{"compound": "β-brass (CuZn)", "space_group": "Pm-3m", "method": "GGA-PBEsol", "enthalpy of formation [eV per atom]": -0.10, "experiment": "formation enthalpy = -23.45 kJ/mol (β′, 298 K)"}
{"compound": "PtTe2", "space_group": "P-3m1", "method": "GGA-PBE", "mean density of states in a window of roughly ±0.2 eV centred on E_F [states/eV per atom]": 0.422}
{"compound": "α-lithium nitride", "system": "neutral H interstitial defect, +1% biaxial strain in the (0001) plane, 32-atom supercell", "method": "GGA-PBE", "largest displacement magnitude among host-lattice atoms [Å]": 0.625}
{"compound": "Al1 As2 B1", "space_group": "R3m", "system": "Zn substituting for B, substitution level 1/7", "method": "rSCAN", "calculated largest gap near E_F [eV]": 0.972, "calculated energy separation between the highest filled and lowest empty states [eV]": 0.000}